Formula	Space group	Method	E_form [eV per atom]
Mn4Fe2Pd2CoNi3	No. 107	r2SCAN	-0.25